Calculated properties

r2SCAN-L predicts that SiTe [F-43m] (remark: doubtful: it includes the strain energy of another functional's geometry) has a ΔE (vs. Cmc21 phase) of 661.9 meV atom⁻¹.